Calculated properties

C32H28CuN4O8 (P-1) / r²SCAN+rVV10 / electron effective mass along a direction 3° from [100] 1.7 m₀ / electron effective mass at 3° from the b axis 32 m₀
magnesium titanium oxide (MgTi2O4) (P21) / r²SCAN+U / effective mass of electrons at an angle of 8° to [101] 1.7 m₀ / electron effective mass along a direction 22° from [100] 5.6 m₀ / electron mass parallel to the b-axis 29 m₀
TlAgTeF6 (P3) / r²SCAN / in-plane electron effective mass m*ab 1.2 m₀ / electron effective mass along the c axis 1.1 m₀
potassium silver zirconium telluride (KAgZrTe3) (P21/m) / r²SCAN+rVV10 / electron mass parallel to the b-axis 0.30 m₀ / electron effective mass along a direction 2° from [100] 0.69 m₀ / electron effective mass at 2° from c* 3.8 m₀
AgAuHF6 (P1) / r²SCAN / [101]-direction electron mass 3.9 m₀ / effective mass of electrons at an angle of 13° to [10−1] 23 m₀
zinc iron vanadium oxide (Zn2FeV3O11) (P-1) / r²SCAN+U / electron mass parallel to the b-axis 15 m₀
barium zinc neptunium sulfide (Ba2ZnNpS5) (Cmc21) / r²SCAN+rVV10 / effective electron mass in the a direction 5.6 m₀
cesium lithium aluminum oxide (Cs2Li3AlO4) (Ibam) / r²SCAN / electron mass parallel to the b-axis 0.61 m₀ / effective electron mass in the a direction 0.64 m₀ / electron effective mass along the c axis 1.1 m₀
CsLuGeSe3 (P21/m) / r²SCAN+rVV10 / electron mass parallel to the b-axis 0.16 m₀ / electron effective mass along a direction 3° from [100] 2.3 m₀ / electron effective mass at 3° from c* 15 m₀
AgAlSnTe4 (I-4) / r²SCAN+rVV10 / in-plane electron effective mass m*ab 0.48 m₀ / electron effective mass along the c axis 0.30 m₀
europium indium bromide (EuInBr3) (Cmcm) / r²SCAN+rVV10 / effective electron mass in the a direction 0.39 m₀ / electron mass parallel to the b-axis 0.48 m₀ / electron effective mass along the c axis 0.58 m₀
Ca5Si2As6 (Pbam) / r²SCAN / electron effective mass along the c axis 0.11 m₀ / electron mass parallel to the b-axis 0.16 m₀ / effective electron mass in the a direction 0.60 m₀
rubidium barium nickel fluoride (RbBa2Ni2F9) (R3m) / r²SCAN+U / in-plane electron effective mass m*ab 7.5 m₀
potassium sodium magnesium hydride (KNa2Mg2H7) (I4/mmm) / r²SCAN+rVV10 / in-plane electron effective mass m*ab 0.47 m₀ / electron effective mass along the c axis 0.52 m₀
barium niobium oxide (BaNbO3) (P63/mmc) / r²SCAN / in-plane electron effective mass m*ab 0.87 m₀ / electron effective mass along the c axis 2.4 m₀
strontium tin phosphide (Sr7SnP6) (Ibam) / r²SCAN+rVV10 / effective electron mass in the a direction 0.25 m₀ / electron mass parallel to the b-axis 0.29 m₀ / electron effective mass along the c axis 0.36 m₀
cesium rubidium plutonium oxide (Cs2Rb3PuO6) (C2/m) / r²SCAN / effective mass of electrons at an angle of 6° to [10−1] 15 m₀ / [101]-direction electron mass 26 m₀ / electron mass parallel to the b-axis 31 m₀
sodium praseodymium thulium sulfide (Na3PrTm2S6) (C2/m) / r²SCAN / effective electron mass in the a direction 0.51 m₀ / electron mass parallel to the b-axis 0.51 m₀ / me* (⊥ ab) 0.73 m₀
ZnSnTeO6 (P321) / r²SCAN / in-plane electron effective mass m*ab 0.26 m₀ / electron effective mass along the c axis 0.30 m₀
cesium sodium chloride (Cs3Na2Cl5) (Immm) / r²SCAN+rVV10 / effective electron mass in the a direction 0.44 m₀ / electron mass parallel to the b-axis 0.46 m₀ / electron effective mass along the c axis 0.47 m₀
Y2NiCoO6 (R-3) / r²SCAN+U / in-plane electron effective mass m*ab 1.7 m₀ / electron effective mass along the c axis 0.91 m₀
KPaOS2 (P4/mmm) / r²SCAN / in-plane electron effective mass m*ab 3.1 m₀ / electron effective mass along the c axis 24 m₀
Cs2TcOBr5 (I4mm) / r²SCAN+rVV10 / in-plane electron effective mass m*ab 10 m₀ / electron effective mass along the c axis 5.4 m₀
sodium lanthanum yttrium fluoride (Na2LaYF8) (I-4m2) / r²SCAN / in-plane electron effective mass m*ab 36 m₀ / electron effective mass along the c axis 32 m₀
LiClO4 (Pnma) / r²SCAN / effective electron mass in the a direction 0.72 m₀ / electron mass parallel to the b-axis 1.0 m₀ / electron effective mass along the c axis 1.0 m₀
Lu2MoO6 (I41/acd) / r²SCAN / in-plane electron effective mass m*ab 4.8 m₀ / electron effective mass along the c axis 7.8 m₀
CsLiAs (C2/m) / r²SCAN+rVV10 / effective mass of electrons at an angle of 10° to [101] 0.29 m₀ / effective mass of electrons at an angle of 4° to [10−1] 0.41 m₀ / electron mass parallel to the b-axis 0.52 m₀
MoOF (P3m1) / r²SCAN+U+rVV10 / in-plane electron effective mass m*ab 2.4 m₀ / electron effective mass along the c axis 44 m₀
CsCu2SbCl6 (R-3) / r²SCAN+rVV10 / in-plane electron effective mass m*ab 0.64 m₀ / electron effective mass along the c axis 3.3 m₀
TlPb2TaO6 (C2/m) / r²SCAN / electron effective mass at 7° from the normal to the bc plane 0.27 m₀ / electron mass parallel to the b-axis 0.36 m₀ / me* at 7° from c 0.45 m₀
cesium dysprosium yttrium telluride (Cs3Dy2YTe6) (C2/m) / r²SCAN+rVV10 / electron mass parallel to the b-axis 0.41 m₀ / effective electron mass in the a direction 0.41 m₀ / me* (⊥ ab) 0.59 m₀
AcInTeO6 (P-31c) / r²SCAN / in-plane electron effective mass m*ab 0.40 m₀ / electron effective mass along the c axis 0.46 m₀